When triclinic titanium vanadium oxide (Ti2V2O7) (space group P-1) is calculated with r2SCAN+U, the volume is 10.5 Å³ per atom.
When cubic CaTeF6 (space group Fm-3m) is calculated with r²SCAN, the volume is 20.3 Å³ per atom.